| Formula | Case | Theory | Remark | Result |
|---|---|---|---|---|
| amorphous In-Ga-Zn oxide (In:Ga:Zn = 2:1:1) | In atom (bonded to 5 O; 3.73 Å from the defect) at an O vacancy (charge 0; the missing O was bonded to 1 In and 2 Ga; nearest metals Ga at 1.6 Å, Ga at 1.6 Å, In at 2.1 Å, Zn at 3.2 Å and In at 3.2 Å) | r2SCAN meta-GGA | such values missed their lab check, which had only other elements; a learned potential made the glass; the sign means little, as η is near 1 | quadrupole coupling constant C_Q of ¹¹⁵In -278 MHz; EFG asymmetry parameter η 0.95 |
| amorphous InGaZnO4 (cooled at 270 K/ps) | In atom (bonded to 6 O; 3.95 Å from the defect) at interstitial H (charge -1; as a hydroxyl; nearest metals Ga at 2.5 Å, Ga at 2.6 Å, Zn at 2.6 Å, In at 2.7 Å and Ga at 2.8 Å) | r2SCAN meta-GGA | such values missed their lab check, which had only other elements; a learned potential made the glass; it may ionize in a larger cell; metals trap two of the electrons, and in HSE06 such forms are almost never as stable as charge +1; includes a lasting rearrangement of the glass | quadrupole coupling constant C_Q of ¹¹⁵In 184 MHz; EFG asymmetry parameter η 0.20 |
| amorphous In-Ga-Zn oxide (In:Ga:Zn = 3:1:1) | In atom (bonded to 6 O; 3.42 Å from the defect) at an O vacancy holding one H (charge -1; as H on metal; the missing O was bonded to 2 In and 1 Ga; nearest metals Ga at 1.9 Å, In at 2.2 Å, In at 2.5 Å, In at 3.5 Å and In at 3.7 Å) | r2SCAN meta-GGA | such values missed their lab check, which had only other elements; a learned potential made the glass; it may ionize in a larger cell; metals trap two of the electrons, and in HSE06 such forms are almost never as stable as charge +1 | quadrupole coupling constant C_Q of ¹¹⁵In -233 MHz; EFG asymmetry parameter η 0.84 |
| In2O3 in the amorphous state | In atom (neighbours O at 2.11, 2.13, 2.16, 2.17 and 2.30 Å; H at 1.89 Å; nearest metal In at 3.16 Å; 1.89 Å from the defect) at interstitial H (charge -1; as H on metal; nearest metals In at 1.9 Å, In at 2.0 Å, In at 2.9 Å, In at 3.1 Å and In at 3.1 Å) | LAK on r²SCAN geometries | such values missed their lab check, which had only other elements; a learned potential made the glass; usually not the lowest form at this charge | quadrupole coupling constant C_Q of ¹¹⁵In -107 MHz; EFG asymmetry parameter η 0.70 |
| amorphous 10:1:1 indium-gallium-zinc oxide | In atom (bonded to 5 O and 1 H; to 6 O without the defect; 2.06 Å from the defect) at an O vacancy holding one H (charge +1; as H on metal; the missing O was bonded to 3 In; nearest metals In at 1.8 Å, In at 2.2 Å, In at 2.3 Å, In at 3.2 Å and In at 3.6 Å) | r2SCAN meta-GGA | such values missed their lab check, which had only other elements; a learned potential made the glass | quadrupole coupling constant C_Q of ¹¹⁵In -152 MHz; EFG asymmetry parameter η 0.32 |
| In-Ga-O in the amorphous phase (In:Ga at. ratio 3:1) | In atom (bonded to 6 O at 2.06 to 2.55 Å), defect-free, melt-quenched sample 3 | r2SCAN meta-GGA | such values missed their lab check, which had only other elements; a learned potential made the glass | quadrupole coupling constant C_Q of ¹¹⁵In -325 MHz; EFG asymmetry parameter η 0.52 |
| In-Zn-O in the amorphous phase (In:Zn at. ratio 2:1) | In atom (bonded to 5 O at 2.04 to 2.18 Å), defect-free, melt-quenched sample 1 | HSE06 on r²SCAN geometries | such values missed their lab check, which had only other elements; a learned potential made the glass | quadrupole coupling constant C_Q of ¹¹⁵In 289 MHz |
| amorphous 4:1:1 indium-gallium-zinc oxide | In atom (bonded to 6 O; 3.93 Å from the defect) at an O vacancy (charge 0; the missing O was bonded to 2 In and 2 Ga; nearest metals Ga at 1.5 Å, Ga at 1.7 Å, In at 2.3 Å, In at 2.4 Å and Ga at 3.4 Å) | LAK on r²SCAN geometries | such values missed their lab check, which had only other elements; a learned potential made the glass; the structure isn't a minimum in HSE06; the sign means little, as η is near 1 | quadrupole coupling constant C_Q of ¹¹⁵In 211 MHz |
| amorphous In-Zn oxide (In:Zn = 1:1) | In atom (bonded to 6 O; 3.93 Å from the defect) at interstitial H (charge +1; as a hydroxyl; nearest metals Zn at 2.4 Å, Zn at 2.6 Å, In at 2.6 Å, In at 2.8 Å and In at 3.0 Å) | HSE06 on r²SCAN geometries | such values missed their lab check, which had only other elements; a learned potential made the glass | quadrupole coupling constant C_Q of ¹¹⁵In -258 MHz |
| amorphous 4:2:3 indium-gallium-zinc oxide | In atom (bonded to 6 O at 2.05 to 2.26 Å), defect-free, melt-quenched sample 2 | r2SCAN meta-GGA | such values missed their lab check, which had only other elements; a learned potential made the glass | quadrupole coupling constant C_Q of ¹¹⁵In -123 MHz; EFG asymmetry parameter η 0.70 |
| amorphous 2:2:1 indium-gallium-zinc oxide | In atom (bonded to 6 O; 2.63 Å from the defect) at interstitial H (charge -1; as a hydroxyl; nearest metals Ga at 2.6 Å, In at 2.6 Å, Ga at 2.6 Å, In at 2.7 Å and Ga at 3.1 Å) | LAK on r²SCAN geometries | such values missed their lab check, which had only other elements; a learned potential made the glass; it may ionize in a larger cell; metals trap two of the electrons, and in HSE06 such forms are almost never as stable as charge +1 | quadrupole coupling constant C_Q of ¹¹⁵In -212 MHz |
| amorphous 3:1:2 indium-gallium-zinc oxide | In atom (bonded to 5 O; to 6 O without the defect; 2.40 Å from the defect) at an O vacancy (charge +2; the missing O was bonded to 2 In and 1 Ga; nearest metals In at 2.3 Å, In at 2.4 Å, Ga at 2.6 Å, Zn at 3.4 Å and Ga at 3.5 Å) | HSE06 on r²SCAN geometries | such values missed their lab check, which had only other elements; a learned potential made the glass | quadrupole coupling constant C_Q of ¹¹⁵In -183 MHz |
| amorphous 2:1:2 indium-gallium-zinc oxide | In atom (bonded to 5 O; 3.73 Å from the defect) at an O vacancy holding one H (charge -1; as H on metal; the missing O was bonded to 3 In and 1 Ga; nearest metals Ga at 1.6 Å, In at 2.2 Å, In at 2.4 Å, In at 2.5 Å and Ga at 3.4 Å) | LAK on r²SCAN geometries | such values missed their lab check, which had only other elements; a learned potential made the glass; it may ionize in a larger cell; metals trap two of the electrons, and in HSE06 such forms are almost never as stable as charge +1; includes a lasting rearrangement of the glass | quadrupole coupling constant C_Q of ¹¹⁵In 194 MHz |
| amorphous In-Ga oxide (In:Ga = 1:1) | In atom (bonded to 5 O; 3.34 Å from the defect) at interstitial H (charge -1; as a hydroxyl; nearest metals In at 2.7 Å, In at 2.7 Å, Ga at 2.9 Å, In at 3.0 Å and In at 3.0 Å) | r2SCAN meta-GGA | such values missed their lab check, which had only other elements; a learned potential made the glass; metals trap two of the electrons, and in HSE06 such forms are almost never as stable as charge +1 | quadrupole coupling constant C_Q of ¹¹⁵In 137 MHz; EFG asymmetry parameter η 0.56 |